The (001) facet of bcc In (7.6 Å film) was studied in PBE, where its avg. NN distance r_NN equals 3.263 Å, its separation of the film's two opposite outermost atomic planes equals 5.582 Å and its shortest interatomic distance equals 3.231 Å.

The (111) surface of Co3Cu [Pm-3m] (6.1 Å film) was studied in PBE, where its DOS within ~0.2 eV of E_F equals 0.944 states/eV per atom and its maximum local spin moment equals 1.779 μ_B.

Within AM05, a W atom occupying a Nb lattice site in NbTaO5 [Pm, no. 6] (1 in 4) (remark: doubtful: it includes the strain energy of another functional's geometry) is found to have a substitution energy E_sub of 1.81 eV.

The (100) facet of ordered NiGe0.5Si0.5 [Pmn21, no. 31] (8.4 Å film) was studied in PBE, where its WF equals 4.45 eV.

scheelite-type VLuO4 was studied in PBEsol, where its maximum phonon frequency at Γ (simulation cell) equals 825.6 cm-1.

Within PBE, the (010) facet of CoMo2S4 [C2/m, no. 12] (8.0 Å film) is found to have a surface energy per unit area of 0.85 J/m².

Within PBE, a Ga atom occupying a Sn lattice site (site 3 of 3) in ordered Ge0.625Sn0.375 [Pm, no. 6] (16.7% Ga) is found to have a DOS within ~0.4 eV of E_F of 0.170 states/eV per atom.

Within PBE, a neutral Ge vacancy (site 4 of 7) in PbGe7 [P3m1, no. 156] (32-atom cell, Ge-rich) is found to have an E_form of 0.03 eV.

The (010) facet of FeAs2 [Pnnm, no. 58] (17.6 Å film) was studied in LDA (remark: doubtful), where its surface energy per unit area equals 1.75 J/m².

A neutral Ge-on-Si antisite (site 2 of 2) in GeSi5N8 [I-4] (28-atom cell) was studied in PBEsol, where its mean radial shift ⟨Δr⟩ of the defect's first neighbours (negative if inward) equals 0.089 Å and its max. displacement of host atoms equals 0.090 Å.

SrBaLi2B6S12 [P1, no. 1] was studied in r²SCAN (remark: doubtful: it includes the strain energy of another functional's geometry), where its mixing energy relative to LiBaB3S6 and LiSrB3S6 in the Cc structure equals 0.303 meV atom⁻¹.

A two-dimensional crystal of InOBr [Pmmn, no. 59] (1 layer) was studied in PBE+D3(BJ), where its cleavage energy E_cl equals 0.22 J/m².